Within ωB97M-V/SMD//B3LYP-D4, the oxidation of the Ga–N bond in the GaN cluster model GaCl2(H2O)-NH2 by H2O2 in aqueous solution (1 M etchant, +3 explicit H2O, multi-step oxidation) (remark: this method missed its lab check; probably too high, as this functional overestimates saddles with a long O-O bond; includes the metal's uptake of water; the metal may hold too few waters) is found to have an electronic energy of the second transition state relative to the separated reactants (Ga-O forms, N-O forms, Ga-N breaks and O-O breaks) of 112.4 kJ/mol. Within ωB97M-V/SMD//B3LYP-D4, HCl-mediated Ge–O bond scission in the SiGe model cluster GeH2(SiH3)-OH in water (extra explicit H2O: 3, etchant: 1 mol/L, preassociated, mechanism: associative) (remark: this method missed its lab check; no saddle was found, so a constrained structure stands in for it) is found to have an electronic energy of the second transition state relative to the separated reactants (Ge-O breaks) of -49.3 kJ/mol. the aqueous cleavage of the Si-H bond of Si(GeH3)2(OH)-H (a cluster model of SiGe) by F⁻ (3 further explicit waters, etchant at 1 mol/L, associative path) was studied in ωB97M-V/SMD//B3LYP-D4 (remark: this method missed its lab check; no saddle was found, so a constrained structure stands in for it), where its electronic energy of the second transition state relative to the separated reactants (Si-H breaks) equals 28.3 kJ/mol. Within ωB97M-V/SMD//B3LYP-D4, the attack of H3PO4 on Sn(OH)3-OSn(OH)2CH3 (a cluster representing a tin-oxo resist) that breaks the Sn–O bond in water (explicit solvation by 3 further H2O, 1 mol dm⁻³ etchant, mechanism in which the metal first coordinates the new ligand) (remark: this method missed its lab check; no saddle was found, so a constrained structure stands in for it; includes the metal's uptake of water; the metal may hold too few waters; forms with a further bridge, which can be much lower, were left out) is found to have an electronic energy of the second transition state relative to the separated reactants (Sn-O breaks) of -131.3 kJ/mol. peracetic acid oxidation of the Ge–Ge bond of the Ge model cluster GeH2F–GeH3 in water (1 M etchant, +3 explicit H2O, multi-step oxidation) was studied in ωB97M-V/SMD//B3LYP-D4 (remark: this method missed its lab check; probably too high, as this functional overestimates saddles with a long O-O bond), where its electronic energy of the second transition state relative to the separated reactants (Ge-O forms, Ge-Ge breaks, O-O breaks and 2 H transfers) equals 75.8 kJ/mol. the aqueous cleavage of the Si-Si bond of SiH2(SiH3)-SiH3 (a cluster model of silicon) by OH⁻ with N(CH3)4⁺ (3 further explicit waters, etchant at 1 mol/L, its parts already together, associative path) was studied in ωB97M-V/SMD//B3LYP-D4 (remark: this method missed its lab check; no saddle was found, so a constrained structure stands in for it), where its electronic energy of the second transition state relative to the separated reactants (Si-Si breaks) equals -12.8 kJ/mol.